formula	system	theory	remark	result
perovskite-type SrTiO3 in which calcium replaces 4 of the strontium atoms in 8 formula units	one quasi-random cell, (001) film clamped to the lattice of SrRuO3, space group Pm	r2SCAN+rVV10	not checked against measurements; for one orientation of the dopants	max. O displacement from ideal site 0.41 Å
TiO2 (anatase, 8 f.u.) with Ti partially replaced by 1 Y and 1 V	lowest arrangement found, stress-free, space group Cm	r2SCAN+rVV10	not checked against measurements; functionals give different space groups	max. O displacement from ideal site 0.59 Å
perovskite SrTiO3 with 2 Gd for Sr and 1 Sr vacancy in 4 formula units	lowest arrangement found, stress-free, space group Pm	r2SCAN+rVV10	not checked against measurements	max. O displacement from ideal site 0.52 Å
perovskite-type SrTiO3 in which hafnium replaces 1 of the titanium atoms in 4 formula units	(001) film clamped to the lattice of SrMoO3, space group P1	r2SCAN+rVV10	not checked against measurements; for one orientation of the dopants	max. O displacement from ideal site 0.33 Å
perovskite-type CaTiO3 in which zirconium replaces 7 of the titanium atoms in 8 formula units	one quasi-random cell, stress-free, space group P-1	r2SCAN+rVV10	not checked against measurements	max. O displacement from ideal site 0.69 Å
TiO2 (anatase, 8 f.u.) with Ti partially replaced by 2 Ga and 2 Ta	lowest arrangement found, stress-free, space group C2/m	r2SCAN+rVV10	not checked against measurements	max. O displacement from ideal site 0.08 Å
perovskite SrTiO3 with 1 Zr for Ti in 4 formula units	(001) film at +2% biaxial strain, space group P1	r2SCAN+rVV10	not checked against measurements; for one orientation of the dopants	max. O displacement from ideal site 0.29 Å
Ruddlesden-Popper Sr3Ti2O7 with 2 Ba for Sr in 2 formula units	lowest arrangement found, stress-free, space group I4/mmm	r2SCAN+rVV10	not checked against measurements	max. O displacement from ideal site 0.09 Å
rutile TiO2 with 1 Ga for Ti and 1 Ta for Ti in 16 formula units	lowest arrangement found, stress-free, space group Fmmm	r2SCAN+rVV10	not checked against measurements	max. O displacement from ideal site 0.02 Å
Y/Mo co-substituted rutile TiO2 (2 Y and 1 Mo per 8 f.u., each replacing one Ti)	lowest arrangement found, stress-free, space group Imm2	r2SCAN+rVV10	not checked against measurements	max. O displacement from ideal site 0.30 Å
perovskite (SrTiO3)_4 containing 1 Ti-site In and 1 O-site F	lowest arrangement found, stress-free, space group P1	r2SCAN+rVV10	not checked against measurements	max. O displacement from ideal site 0.56 Å; max. F displacement from ideal site 0.48 Å
perovskite-type BaTiO3 in which hafnium replaces 1 of the titanium atoms in 8 formula units	stress-free, space group R3m	r2SCAN+rVV10	not checked against measurements	max. O displacement from ideal site 0.08 Å
TiO2 (anatase, 8 f.u.) with Ti partially replaced by 1 Sc and 1 Sb	lowest arrangement found, stress-free, space group Cm	r2SCAN+rVV10	not checked against measurements	max. O displacement from ideal site 0.13 Å
Ca/Ta co-substituted rutile TiO2 (1 Ca and 2 Ta per 16 f.u., each replacing one Ti)	lowest arrangement found, stress-free, space group P1	r2SCAN+rVV10	not checked against measurements; the rutile cell can't hold a distortion that may lower it	max. O displacement from ideal site 0.27 Å
La/W co-substituted rutile TiO2 (2 La and 1 W per 8 f.u., each replacing one Ti)	lowest arrangement found, stress-free, space group P1	r2SCAN+rVV10	not checked against measurements; the rutile cell is partly reconstructed	max. O displacement from ideal site 1.10 Å
rutile TiO2 with 1 Sc for Ti and 1 P for Ti in 8 formula units	lowest arrangement found, stress-free, space group Cm	r2SCAN+rVV10	not checked against measurements	max. O displacement from ideal site 0.36 Å
perovskite-type SrTiO3 in which barium replaces 3 of the strontium atoms in 4 formula units	lowest arrangement found, (111) film at -2% biaxial strain, space group Pm	r2SCAN+rVV10	not checked against measurements; for one orientation of the dopants	max. O displacement from ideal site 0.04 Å
perovskite SrTiO3/BaTiO3 (110) superlattice	2 and 2 cation planes in turn, stress-free, space group Pc	r2SCAN+rVV10	not checked against measurements	max. O displacement from ideal site 0.07 Å
perovskite SrTiO3 with 4 Ca for Sr in 8 formula units	one quasi-random cell, (110) film at 0% biaxial strain, space group Pm	r2SCAN+rVV10	not checked against measurements; for one orientation of the dopants	max. O displacement from ideal site 0.38 Å
perovskite BaTiO3 with 3 Sn for Ti in 8 formula units	one quasi-random cell, stress-free, space group Cm	r2SCAN+rVV10	not checked against measurements	max. O displacement from ideal site 0.08 Å
perovskite SrTiO3 with 1 Zr for Ti in 8 formula units	stress-free, space group R3	r2SCAN+rVV10	not checked against measurements	max. O displacement from ideal site 0.30 Å
perovskite SrHfO3 with 1 Ga for Hf and 1 F for O in 8 formula units	lowest arrangement found, stress-free, space group P1	r2SCAN+rVV10	not checked against measurements	max. O displacement from ideal site 0.45 Å; max. F displacement from ideal site 0.36 Å
perovskite SrTiO3 with 2 substitutional Ta_Ti and 1 V_Sr in 4 formula units	lowest arrangement found, stress-free, space group C2	r2SCAN+rVV10	not checked against measurements; its symmetry isn't settled	max. O displacement from ideal site 0.20 Å
perovskite (SrHfO3)_8 containing 1 Sr-site La and 1 O-site N	lowest arrangement found, stress-free, space group Pm	r2SCAN+rVV10	not checked against measurements	max. O displacement from ideal site 0.48 Å; max. N displacement from ideal site 0.51 Å